With rev-vdW-DF2, we obtain for Ba₃Sr₂CaPd₃Ag₃ (C2) (+1% biaxial strain in the (100) plane) a density of states within about 0.4 eV of the Fermi level of 0.509 states/eV per atom.
Calculations on CoPt₂Ni₉ (P4/mmm) with MS-B86bl yield a density of states within about 0.4 eV of the Fermi level of 1.105 states/eV per atom, a spin polarisation near the Fermi level of -61.91 % and a largest spin moment on one atom of 1.965 μB.